one-shot HSE06 on r2SCAN+rVV10 orbitals and geometries predicts that a free-standing (001) slab of monoclinic (P21/c) HfO2 with 6 cation layers (dopants in the second cation layer: 1 Zr for Hf in a bare 2×1 cell of 53 Å²) (remark: not checked against measurements) has a solution energy (taking up monoclinic ZrO2 and giving off monoclinic HfO2) of -0.010 eV per Zr.